Computed values

Compound  Space group  Case  Method  Result
Cs₂Rb₄O(001) surface  I4/mmm  -  r²SCAN  work function 1.88 eV
Cs₃Cd₇  Cmmm  -  r²SCAN  rigidity modulus 7 GPa; modulus of elasticity 18 GPa
Cs2HfO3  Cmcm  -  HSE06  computed smallest valence-to-conduction band separation at the same k-point 5.45 eV
AgIn₂SbTe₂  I4̄m2  -  HSE06  magnetic moment 0.00 Bohr magnetons per atom
orthorhombic lanthanum gallium oxide  -  -  r²SCAN  rigidity modulus 89 GPa; modulus of elasticity 229 GPa
Sr₂SF₂  P3̄m1  -  Boltzmann equation in r2SCAN  r2SCAN BTE coherent share of κ_lat at 300 K 2.74 %; r2SCAN anisotropy ratio (max/min) of the lattice thermal conductivity κ_L at 300 K 1.13; lowest directional κ_L at 300 K (r2SCAN) 5.48 W/(m K); mean relative phonon linewidth at 300 K (r2SCAN) 2.1 %; average lattice thermal conductivity at 300 K from the Boltzmann transport equation with r2SCAN 5.72 W/(m K)
InSnS₃  R3̄  -  r2SCAN+rVV10  bulk modulus B_0 38 GPa
CaNb₂Tc₃  P4/mmm  -  PBEsol  magnetic moment 0.00 Bohr magnetons per atom
NaLuTi₂O₆  Pmn2₁  -  r²SCAN  κ_lat along the a axis at 300 K from the phonon Boltzmann equation in r2SCAN 3.81 W/(m K); κ_ph(300 K) parallel to b from the Peierls–Boltzmann equation at the r²SCAN level 3.22 W/(m K); phonon thermal conductivity along the c axis at 300 K from r2SCAN Boltzmann transport calculations 3.33 W/(m K); thermal-conductivity-weighted median phonon mean free path at 300 K from r2SCAN BTE calculations 25.3 nm; average LTC at 300 K excluding isotope scattering, from r2SCAN Boltzmann transport calculations 3.47 W/(m K); fractional four-phonon contribution to the inverse lifetime of heat-carrying phonons at 300 K from Boltzmann transport theory at the r2SCAN level 7.8 %
SmFeCo  Imma  -  r²SCAN  principal plasma energy ratio ħω_p,mid/ħω_p,max 0.95; fraction of incident solar radiation absorbed by a flat surface 41 %; luminous transmittance in daylight (10 nm film) 19 %; localised surface plasmon Q factor (−ε_1/ε_2) for 633 nm light 0.00; R at 633 nm 59 %; ΔR between polarizations at 633 nm 2 points
Cu2HgSnSe3S  Cm  -  HSE06  computed band gap 0.47 eV
Na₃Cu₂FeO₆(101̄) surface  C2/m  -  r2SCAN+U  surface energy per unit area 0.71 J/m^2
SbTe₂  P3̄m1  -  r2SCAN+D4  transport spin polarisation P_t (negative for minority spin) 0.00 %; rms Fermi velocity 5.91 10⁵ m/s; a-axis plasma frequency 4.57 eV; plasma frequency for light polarized along b 4.57 eV; plasma energy along the c direction 4.48 eV; minimum directional plasma frequency 4.48 eV
YbBr₂ (ytterbium dibromide)  Pbcn  -  r²SCAN  ρ 5.64 g/cm^3; formation energy with respect to competing phases 15 meV atom⁻¹; E_coh 3.74 eV/atom
NbMoGaC  P3̄m1  -  PBEsol  electrical resistivity at 300 K 29.5 μΩ cm
BeGeN₂  Pna2₁  -  HSE06  phonon thermal conductivity along a at 300 K from the BTE with HSE06 force constants 68.43 W/(m K); lattice contribution to the thermal conductivity along b at 300 K (Boltzmann transport, HSE06 hybrid functional) 72.25 W/(m K); phonon thermal conductivity along c at 300 K from Boltzmann transport calculations with the HSE06 hybrid functional 71.92 W/(m K); κ-weighted median phonon MFP (HSE06, BTE, 300 K) 316.4 nm; directionally averaged lattice thermal conductivity κ_L of the isotopically pure crystal at 300 K from the HSE06 phonon BTE 83.49 W/(m K); proportion of heat-carrying phonon scattering due to 4-phonon interactions at 300 K (Peierls-Boltzmann equation, HSE06 hybrid functional) 1.0 %
Sc₂GeTe₄  C2/m  temperature: 300, bands: hse06, carriers: holes, doping: 19  phonons at Γ and the response to a field (r2SCAN+rVV10)  relative permittivity ε_r (static, AMSET input) 51.7; effective polar-mode energy E_po 20 meV
Ba₂Rh₁₂Sb₇  P6̄  -  r²SCAN  ρ 9.82 g/cm^3; formation energy with respect to competing phases 27 meV atom⁻¹; E_coh 4.69 eV/atom; electronic density of states at the Fermi level N(E_F) 0.72 per eV per atom
La₃InTe₆  P2₁2₁2  -  HSE06  computed band gap 0.79 eV
Al₂SnO₅  Cmcm  -  r2SCANh, of the electrons alone, at long wavelengths  optical anisotropy Δn 0.087; real part of the refractive index 1.772
CaV₂O₅  Pmmn  -  r2SCAN with the gap of HSE06, with independent particles  thin-film extinction coefficient (k) at λ = 365 nm 0.07; optical constant n of the film at a wavelength of 365 nm 2.24
ScNi₄Sn  F4̄3m  -  r2SCAN, from the Fermi surface  direction-averaged plasma frequency 2.97 eV
V₃N₂  R3̄c  -  isotropic Eliashberg theory in r2SCAN  isotropic Eliashberg T_c (r2SCAN, SOC-corrected where applicable) 9.7 K
Y₆MoO₁₂  R3̄  -  HSE06  atomic volume 13.4 A^3/atom